{"formula": "monoclinic Al3Ga2In3P8", "sg": "Cm, #8", "xc": "PBEsol+D3(BJ)", "remark": "doubtful: it includes the strain energy of another functional's geometry", "E_form [eV/atom]": -0.32}
{"formula": "monoclinic BiSb3Se3Te3", "sg": "Cm, #8", "xc": "PBEsol+D3(BJ)", "remark": "doubtful: it includes the strain energy of another functional's geometry", "E_form [eV/atom]": -0.18}
{"formula": "monoclinic Al4GeO8", "sg": "C2/m, #12", "xc": "PBE", "E_form [eV/atom]": -2.67}
{"formula": "orthorhombic CdZnMg5Se7", "sg": "Imm2, #44", "xc": "MS2", "remark": "doubtful: it includes the strain energy of another functional's geometry", "E_form [eV/atom]": -1.07}
{"formula": "zinc-blende mercury(II) telluride", "xc": "PET-OMat-S (machine-learned potential)", "E_form [eV/atom]": -0.16, "experiment": "formation enthalpy = -33.9 kJ/mol, or -0.176 eV/atom (298 K)"}
{"formula": "monoclinic ordered W0.5Mo0.5Si2", "sg": "P21/m, #11", "xc": "SevenNet-l3i5 (machine-learned potential)", "E_form [eV/atom]": -0.44}
{"formula": "triclinic HgMgSi2S5O", "sg": "P1, #1", "xc": "PBEsol", "E_form [eV/atom]": -0.82}
{"formula": "NiSi2", "sg": "I4/mcm", "xc": "SevenNet-l3i5 (machine-learned potential)", "E_form [eV/atom]": -0.25, "experiment": "NiSi2 (Fm-3m): formation enthalpy = -87 kJ/mol"}
{"formula": "tetragonal ZrHf3Sr4O12", "sg": "P4/m, #83", "xc": "PBEsol", "E_form [eV/atom]": -3.48}
{"formula": "monoclinic Ge2Sb4Se3Te5", "sg": "Cm, #8", "case": "2D form, thickness 1 layer", "xc": "rev-vdW-DF2", "E_form [eV/atom]": -0.10}
{"formula": "Sn2GeSe6", "sg": "C2/m", "case": "sheet, 1 layer", "xc": "revTPSS", "remark": "doubtful: it includes the strain energy of another functional's geometry", "E_form [eV/atom]": -0.34}
{"formula": "delta-gallium monoselenide", "sg": "P63mc, #186", "xc": "PET-OMAD-S+D3(BJ) (machine-learned potential)", "E_form [eV/atom]": -0.52, "experiment": "GaSe (phase not stated): formation enthalpy = -35 kcal/mol (298 K, combustion calorimetry)"}
{"formula": "trigonal Zn6Eu3AsP5", "sg": "P31m, #157", "xc": "MACE-MPA-0 (machine-learned potential)", "E_form [eV/atom]": -0.74}
{"formula": "BaHfGe2Cl", "sg": "Cc", "xc": "AM05", "remark": "doubtful: it includes the strain energy of another functional's geometry", "E_form [eV/atom]": -0.79}
{"formula": "cubic In3SrLiP4", "sg": "P-43m, #215", "xc": "PBE", "remark": "doubtful: it includes the strain energy of another functional's geometry", "E_form [eV/atom]": -0.44}
{"formula": "TaP", "sg": "I41md", "xc": "PET-OMAD-S (machine-learned potential)", "E_form [eV/atom]": -1.03}